Simulation summary

Task: estimate the DFT (r2SCAN) result for HfZrSi<sub>2</sub>O<sub>8</sub> in I-4m2.
Answer: highest zone-center phonon frequency of the computed cell 1019 1/cm

Q: What does r²SCAN+SOC give for Ta2Ti3C2N3 in P3m1?
A: The calculated band-gap energy is 0.00 eV.

Experiment gives Ta2O5 (phase not stated) at ambient pressure a band gap of 4.0 eV.
Task: estimate the SOGGA result for B-tantalum pentoxide (under an applied pressure of 9 GPa).
Answer: calculated band-gap energy 3.29 eV

Q: What does rVV10 give for HfZrSe<sub>3</sub>Te in P3m1 (biaxially strained by +2% in the (0001) plane)?
A: The density of states within about 0.2 eV of the Fermi energy is 0.166 states/eV per atom, the strain energy is 6.838 meV/atom and the mean biaxial stress (tension positive) is 2.034 GPa.

Task: estimate the AM05 result for Mo<sub>2</sub>B<sub>3</sub> (molybdenum boride) in Imm2.
Answer: enthalpy of formation -0.45 eV per atom

Q: What does SevenNet-l3i5 (machine-learned potential) give for CdAl<sub>4</sub>As<sub>4</sub>S in R3m (biaxially strained by +0.5% in the (10-10) plane)?
A: The strain energy is 0.411 meV/atom and the mean biaxial stress (tension positive) is 0.545 GPa.

Task: estimate the DFT (LDA) result for SrLa2SnO6 in R-3.
Answer: electron band mass 0.48 m_0

Q: What does BLYP+D3 give for Al<sub>2</sub>Se<sub>2</sub>ClBr in Cm?
A: The enthalpy of formation is -1.45 eV per atom.

Task: estimate the rev-vdW-DF2 result for Ti<sub>2</sub>MoWS<sub>2</sub>Te<sub>6</sub> in Cm (remark: doubtful: it includes the strain energy of another functional's geometry).
Answer: mixing enthalpy with respect to P3m1 TiMoSTe<sub>3</sub> and P3m1 TiWSTe<sub>3</sub> -0.566 meV/atom

Task: estimate the DFT (r2SCAN) result for BeCu<sub>2</sub>BrCl<sub>3</sub> in Cm.
Answer: cell volume per atom 21.0 Å3/atom

Task: estimate the DFT-PBEsol result for ZnCrO3 in R-3.
Answer: C13 127.4 GPa, C33 253.1 GPa, C44 21.53 GPa, largest atomic spin magnetic moment 1.773 μ_B, ν<sub>VRH</sub> 0.414 and longitudinal wave speed c<sub>L</sub> in a polycrystal 6.456 km/s

Q: What does TM give for BeCN2 in I-4m2 (remark: doubtful)?
A: The direction-averaged hole mass m<sub>h</sub> (harmonic mean) is 0.760 m_0.